Calculated properties

Within r2SCAN, monoclinic Na$_{2}$MnVSe$_{4}$ (No. 10) is found to have a mean Bader charge on sodium atoms of 0.85 e, a mean Bader charge on manganese atoms of 1.21 e, a mean Bader charge on vanadium atoms of 1.43 e and a mean Bader charge on selenium atoms of -1.09 e.